Simulation summary

rev-vdW-DF2 predicts that the reaction Si3H8* → SiH3SiH2SiH2* + H* on Ni/Si-terminated NiSi(111) precovered with 1.9 dmap per nm² (1.54 nm² cell, dmap: 1-dimethylamino-2-propoxide) (remark: this method missed its lab check on clean surfaces' barriers; the layer rearranges into a lower form than its reference; the layer has a lower arrangement that the search missed; getting through the layer probably has a higher barrier; no saddle, as the path falls straight to the products) has a proposed-path peak energy vs. separately adsorbed products of 1.29 eV.

optB88-vdW//rev-vdW-DF2 predicts that the decomposition of *IrH(PF$_{3}$)$_{4}$ to *IrH(PF$_{3}$)$_{3}$ and *PF$_{3}$ on CO-modified Ir(111) (CO coverage 5.6 nm⁻²) (slab area 1.61 × 10⁻¹⁴ cm² per cell) (remark: the same calculation in rev-vdW-DF2 missed its lab check on clean surfaces' barriers; no saddle was found on the path) has a proposed-path peak energy vs. separately adsorbed products of 3.50 eV and a highest energy on the proposed pathway, relative to the vapor-phase reactant of 0.06 eV.